First-principles data

## fcc Cu Σ9 (221)[1-10] symmetrical tilt grain boundary containing B, interstitial, 2.61 solute atoms/nm²
PBEsol + Landauer transport results
remark: the same calculation in r2SCAN missed its lab check on pure metals' clean boundaries; may not be converged
impurity-induced excess boundary resistance (resistance × area): 0.007 fΩ m²
specific resistance (resistance × area): 0.254 fΩ m²
mean electron reflection probability: 22.4 %
Landauer conductance per unit area: 0.8842 ×10¹⁵ S/m²

## interstitial O at the Σ5(210)[001] STGB in CsCl-type NiAl, 1.36 at/nm² of solute
LAK + Landauer transport results
remark: the same calculation in r2SCAN missed its lab check on pure metals' clean boundaries; may not be converged
impurity-induced excess boundary resistance (resistance × area): 0.077 fΩ m²
specific resistance (resistance × area): 0.928 fΩ m²
mean electron reflection probability: 48.5 %
Landauer conductance per unit area: 0.5223 ×10¹⁵ S/m²

## O at the (21-31) twin boundary in hcp Ru, interstitial, 1.07 solute atoms per nm²
LAK + Landauer transport results
remark: the same calculation in r2SCAN missed its lab check on pure metals' clean boundaries; may not be converged
impurity-induced excess boundary resistance (resistance × area): 0.058 fΩ m²
specific resistance (resistance × area): 0.837 fΩ m²
mean electron reflection probability: 56.0 %
Landauer conductance per unit area: 0.6691 ×10¹⁵ S/m²

## nitrogen at the Σ3 (111) coherent twin boundary with a [1-10] tilt axis in fcc rhodium, interstitial, 5.33 solute atoms/nm²
r²SCAN + Landauer transport results
remark: this method missed its lab check on pure metals' clean boundaries; the solute hardly binds there; the solute's site lies off the boundary plane; may not be converged
impurity-induced excess boundary resistance (resistance × area): 0.233 fΩ m²
specific resistance (resistance × area): 0.307 fΩ m²
mean electron reflection probability: 40.5 %
Landauer conductance per unit area: 1.320 ×10¹⁵ S/m²